| Crystal | Symmetry | Case | Method | Result |
|---|---|---|---|---|
| β-protactinium trihydride | - | - | r2SCAN meta-GGA | states at Fermi level with spin-orbit coupling 0.79 per eV per atom |
| monoclinic Cu$_{2}$SiS$_{3}$ | No. 9 | (010) surface, S termination above CuSiS, from the bulk band edges | HSE06 hybrid DFT | ionization energy 5.99 eV |